{"formula": "ScGa₂AlO₆", "sg": "Pna2₁", "xc": "PBE0", "net magnetic moment [μB/atom]": 0.00}
{"formula": "layered LiCrO2", "sg": "R-3m", "xc": "DFT (r2SCAN)", "net magnetic moment [μB/atom]": 0.00}
{"formula": "YScS₃", "sg": "Fddd", "xc": "DFT (r2SCAN)", "net magnetic moment [μB/atom]": 0.00}
{"formula": "Co₈Pt₁₆BP₃", "sg": "P4/mmm", "xc": "DFT (r2SCAN)", "net magnetic moment [μB/atom]": 0.70}
{"formula": "Cu3TiTe4", "sg": "P-43m", "xc": "r2SCAN+rVV10", "net magnetic moment [μB/atom]": 0.00}
{"formula": "Cs₂SiAsP", "sg": "C2/m", "xc": "r2SCAN+rVV10", "net magnetic moment [μB/atom]": 0.00}
{"formula": "Mg₃Mn(BF₄)₈", "sg": "P2/m", "xc": "r2SCAN+rVV10", "remark": "the magnetic order is undecided", "net magnetic moment [μB/atom]": 0.11}
{"formula": "LiMgCd2BeInS6", "sg": "P2/m", "xc": "r2SCAN+rVV10", "net magnetic moment [μB/atom]": 0.00}